Compound & Case & Theory & Remark & Result \\
\hline
amorphous InGaZnO4 & H atom (neighbours Zn at 1.68 Å (which has 3 O), In at 1.98 Å (6 O); nearest O at 2.41 and 2.74 Å) at an O vacancy with one H 4.1 Å away (charge 0; as H on metal; the missing O was bonded to 2 In, 1 Ga and 1 Zn; the metals nearest to the vacant site are In at 1.9 Å, In at 2.1 Å, Zn at 2.2 Å, Ga at 3.3 Å and Ga at 3.4 Å) & r2SCAN meta-GGA & not checked against measurements; a learned potential made the glass; it may ionize in a larger cell; this form is never the stable one in HSE06 & ¹H isotropic hyperfine coupling constant 15 MHz; principal ¹H hyperfine coupling constant of least magnitude 14.4 MHz; ¹H A-tensor principal value (middle by absolute value) 14.4 MHz; principal ¹H hyperfine coupling constant of greatest magnitude 16.1 MHz \\
amorphous In-Ga-Zn-O (In:Ga:Zn = 4:1:1) & H that isn't a hydroxyl's at an O vacancy holding one H (charge 0; with one electron trapped on metals) & LAK on r²SCAN geometries & not checked against measurements; a learned potential made the glass; such forms are almost never the stable ones; most sites may ionize in a larger cell; some sites aren't minima in HSE06; some sites ionize in HSE06; some sites have a separate and much higher structure than the next lower charge's & average isotropic ¹H hyperfine coupling constant over 10 sites 35 MHz; A$_{iso}$(¹H) (min. of 10 sites) 7.0 MHz; A$_{iso}$(¹H) (maximum of 10 sites) 89 MHz; ¹H isotropic HFCC std. dev. (1σ, 10 sites) 31 MHz \\
amorphous GaZnO_x (Ga/Zn = 5/1) & H atom (neighbours Ga at 1.71 Å (which has 4 O), Zn at 1.74 Å (3 O); nearest O at 2.61 and 2.64 Å) at an O vacancy holding one H (charge 0; as H on metal; the missing O was bonded to 2 Ga and 1 Zn; nearest metals Ga at 1.8 Å, Zn at 2.0 Å, Ga at 2.2 Å, Ga at 2.6 Å and Ga at 2.8 Å) & r2SCAN meta-GGA & not checked against measurements; a learned potential made the glass; it may ionize in a larger cell; this form is never the stable one in HSE06 & ¹H isotropic hyperfine coupling constant 112 MHz; principal ¹H hyperfine coupling constant of least magnitude 107 MHz; ¹H A-tensor principal value (middle by absolute value) 108 MHz; principal ¹H hyperfine coupling constant of greatest magnitude 121 MHz \\
amorphous In-Ga-Zn oxide (In:Ga:Zn = 2:1:2) & H atom (neighbours Zn at 1.64 Å (which has 3 O), Ga at 1.66 Å (4 O), In at 2.23 Å (4 O); nearest O at 2.33 and 2.48 Å) at an O vacancy with one H 3.6 Å away (charge 0; as H on metal; the missing O was bonded to 1 In, 1 Ga and 1 Zn; the metals nearest to the vacant site are In at 1.9 Å, In at 2.0 Å, In at 2.1 Å, In at 3.3 Å and In at 3.8 Å) & r2SCAN meta-GGA & not checked against measurements; a learned potential made the glass; this form is never the stable one in HSE06 & ¹H isotropic hyperfine coupling constant 19.7 MHz; principal ¹H hyperfine coupling constant of least magnitude 17.9 MHz; ¹H A-tensor principal value (middle by absolute value) 18.9 MHz; principal ¹H hyperfine coupling constant of greatest magnitude 22.3 MHz \\
amorphous In-Ga oxide (In:Ga = 1:5) & H atom (nearest O at 0.982 and 2.42 Å; its O has Ga at 1.92 Å (which has 3 O), In at 2.13 Å (6 O)) at an O vacancy with one H 3.1 Å away (charge 0; as a hydroxyl; the missing O was bonded to 1 In and 2 Ga; the metals nearest to the vacant site are Ga at 1.5 Å, Ga at 1.5 Å, Ga at 3.0 Å, In at 3.0 Å and In at 3.4 Å) & r2SCAN meta-GGA & not checked against measurements; a learned potential made the glass; this form is never the stable one in HSE06 & ¹H isotropic hyperfine coupling constant -24 MHz; principal ¹H hyperfine coupling constant of least magnitude 19.8 MHz; ¹H A-tensor principal value (middle by absolute value) -42.6 MHz; principal ¹H hyperfine coupling constant of greatest magnitude -49.3 MHz \\